{"compound": "O vacancy near the interface of orthorhombic HfO2(100) on amorphous Al2O3", "system": "2.8 Å into the orthorhombic HfO2 from interface 2, at a site bonded to 4 Hf", "method": "HSE06 hybrid DFT", "remark": "one site in one model; a nearby site is lower; a lower state of another sort isn't counted; this method missed its lab check", "transition level above valence band of orthorhombic HfO2 (+2/0) [eV]": 3.75, "transition level below conduction band of orthorhombic HfO2 (+2/0) [eV]": 2.28, "transition level above valence band of amorphous Al2O3 (+2/0) [eV]": 3.22, "transition level below conduction band of amorphous Al2O3 (+2/0) [eV]": 2.21}
{"compound": "hafnon (hafnium silicate)", "system": "Co_Hf center, in its lowest form at each charge", "method": "HSE06 hybrid DFT", "remark": "the supercell may bias an open shell's anisotropy; not checked against measurements", "change in formation energy at a hydrostatic volume change of -1.5% (charge -1, Fermi level at the valence band top) [meV]": -79, "change in formation energy at a hydrostatic volume change of +1.5% (charge -1, Fermi level at the valence band top) [meV]": 61, "change in formation energy at -2% biaxial strain in the (001) plane (charge -1, Fermi level at the valence band top) [meV]": -347, "change in formation energy at +2% biaxial strain in the (001) plane (charge -1, Fermi level at the valence band top) [meV]": 214, "change in formation energy at -1% strain under uniaxial stress along [100] in the most favourable orientation (charge -1, Fermi level at the valence band top) [meV]": -98, "change in formation energy at +1% strain under uniaxial stress along [100] in the most favourable orientation (charge -1, Fermi level at the valence band top) [meV]": 41}
{"compound": "monoclinic ZrO2", "space_group": "P21/c", "system": "Tc on Zr's site, charge -1, spin 1, about C1 symmetry, nucleus: O with 2 Zr at 2.04 to 2.13 Å and 1 Tc at 2.10 Å, 2.1 Å from the atom with the most spin", "method": "HSE06 hybrid DFT", "isotropic ¹⁷O hyperfine coupling a [MHz]": 2.23, "axial ¹⁷O hyperfine coupling b (A∥ = a + 2b) [MHz]": -2.27, "quadrupole coupling eQVzz/h of ¹⁷O [MHz]": -2.92, "field-gradient asymmetry η": 0.29, "net spin on the atom (in its Voronoi cell) [electrons]": 0.034, "net s spin on the atom (in its PAW sphere) [electrons]": -0.001}
{"compound": "baddeleyite-type hafnia", "system": "Sn_Hf–Sn_Hf center, charge +1, spin 1/2, about C1 symmetry, nucleus: O with 3 Hf at 2.03 to 2.16 Å, 2.83 Å from the atom with the most spin", "method": "HSE06 hybrid DFT", "isotropic ¹⁷O hyperfine coupling a [MHz]": -6.44, "axial ¹⁷O hyperfine coupling b (A∥ = a + 2b) [MHz]": -7.66, "quadrupole coupling eQVzz/h of ¹⁷O [MHz]": -1.17, "field-gradient asymmetry η": 0.61, "net spin on the atom (in its Voronoi cell) [electrons]": 0.043, "net s spin on the atom (in its PAW sphere) [electrons]": 0.001}
{"compound": "α-cristobalite SiO2(101) with 4.9 single silanols per nm²", "system": "band of the O-H stretch of weakly hydrogen-bonded OH bonded to Si (one mode per cell) at the reacting site after the step Y-O-H* + HfCl4 → Y-O-HfCl3* + HCl (earlier: YCp3 binds at O-H and loses Cp as CpH, then H2O replaces the grafted group's Cp with OH, releasing CpH (twice)), 1.6 nm² cell", "method": "DFT (PBEsol)", "remark": "another conformer than in r2SCAN+rVV10; one OH had gained or lost an atom beforehand, which the equation doesn't show; the product may have lower forms", "mean length of the stretching bonds [Å]": 0.980}
{"compound": "hexagonal tantalum diboride", "space_group": "P6/mmm", "system": "vacancy-assisted Ge migration, on Ta's site, paired with a vacancy of Ta", "method": "optB86b-vdW on r2SCAN geometries", "remark": "not checked against measurements; activation energies built on it missed their lab check", "migration barrier (within the (001) plane) [eV]": 4.56, "upper bound on the migration barrier (in all three dimensions) [eV]": 7.90, "top of the highest hop in which the guest moves (above the lowest guest-vacancy pair) [eV]": 0.91}
{"compound": "clean (0001) surface of cobalt", "system": "surface Co atom (bonded to H and 9 Co, and to Si of the adsorbate; 0.1 Å above the adsorbate-free surface's top heavy atom; one of 3 alike) beside reacted SiH3Cl (split into ClH2Si (on Co) and H (on Co)), coverage 1.19 per nm²", "method": "r2SCAN ΔSCF on r2SCAN+rVV10 geometries", "remark": "its lab check passed, but had no case like this; other products may be lower; about the mean of a spin-split line", "core-level Co 2p3/2 binding-energy shift (relative to the substrate's own line) [eV]": 0.05, "initial-state part of the Co 2p3/2 shift (relative to the substrate's own line) [eV]": -0.12, "final-state (screening) part of the Co 2p3/2 shift (relative to the substrate's own line) [eV]": 0.17}
{"compound": "bare (111)B face of GaAs reconstructed with 2×2 periodicity", "system": "neutral O atom on As's site, 1.66 nm² cell", "method": "rev-vdW-DF2//r2SCAN+rVV10", "remark": "r2SCAN+rVV10 missed its lab check; includes a rearrangement of the surface; the dopant has lost some of that site's bonds", "segregation energy from the fifth atomic layer to an adatom's place (negative if favourable) [eV]": 0.47, "segregation energy from the fifth atomic layer to the top atomic layer (a site that bears an adatom) (negative if favourable) [eV]": -0.25}
{"compound": "HCOO adsorbed on Mo(110) already carrying 2.7 N(CH3)2 adsorbates per square nanometre", "system": "1.12 nm² cell", "method": "rev-vdW-DF2", "net Bader charge on the adsorbate [e]": -1.33, "work function change on adsorption [eV]": -0.08, "highest harmonic wavenumber of the adsorbate [cm-1]": 2983}
{"compound": "cubic cobalt monosilicide", "space_group": "P2_13", "system": "He bound to the Si vacancy, He next to 7 Co and 6 Si", "method": "RPBE on rescaled r2SCAN geometries", "remark": "not checked against measurements", "binding energy of interstitial He to the vacancy (positive if they attract, without zero-point energy) [eV]": 3.71, "binding energy of interstitial He to the vacancy (positive if they attract, with zero-point energy from r2SCAN) [eV]": 3.72}
{"compound": "regular Si atom (as a self-trapping site) near the interface of amorphous SiO2 on amorphous InGaZnO4", "system": "0.1 Å into the amorphous InGaZnO4 from interface 2, at a site bonded to 4 O", "method": "HISS", "remark": "one site in one model; shallow levels aren't counted", "stable charge across the gap of amorphous InGaZnO4 [e]": 0.00}
{"compound": "reaction Cu(acac)* + H* → Cu* + Hacac* on Al/Cu-terminated η2-CuAl(001) (axes b < c < a)", "system": "Hacac: acetylacetone (enol), acac: acetylacetonate", "method": "rev-vdW-DF2", "remark": "the saddle is only one stage's, and another may be higher; DFT didn't follow the whole path", "Cu-O distance in the transition state (breaking bond) [Å]": 2.08, "O-H distance in the transition state (forming bond) [Å]": 1.33, "magnitude of the transition state's imaginary frequency (rigid slab) [cm-1]": 1047, "net Bader charge on the adsorbate in the transition state [e]": -2.07, "zero-point correction to the forward barrier [eV]": -0.05}
{"compound": "cubic tantalum", "space_group": "Im-3m", "system": "Zr randomly substituted for Ta, 3.0 per 100 lattice sites", "method": "r2SCAN on PBEsol geometries", "rough share of the projected density of states at the Fermi level (on Ta) [%]": 98, "rough share of the projected density of states at the Fermi level (on Zr) [%]": 2}
{"compound": "Al(CH3)2Cl* dissociation to Al(CH3)Cl* + CH3* on Ni-precovered NiAl(110) (Al/Ni termination, 22.4 Ni adatoms nm⁻²)", "system": "0.94 nm² cell", "method": "harmonic transition-state theory on RPBE//rev-vdW-DF2", "remark": "the surface itself rearranges; may be too fast, as any rise to the separated fragments isn't counted", "log10 of the reaction probability per collision from the gas (300 °C)": 0.0}
{"compound": "amorphous In-Ga-Zn oxide (In:Ga:Zn = 1:4:1)", "system": "Ga atom (bonded to 6 O at 1.91 to 2.19 Å), defect-free, quenched sample 6", "method": "HSE06 on r2SCAN geometries", "remark": "such values missed their lab check; a learned potential made the glass", "quadrupole coupling C_Q of ⁷¹Ga [MHz]": 18.5}
{"compound": "the gas-phase abstraction WH2Cp2 + Br → WHCp2 + HBr", "method": "PW6B95-D3(BJ)//ωB97X-D3(BJ)", "remark": "the same calculation in ωB97M-V missed its lab check on transition metals' reaction enthalpies; strong spin-orbit coupling is left out", "reaction enthalpy at 298 K [kJ/mol]": -56.3}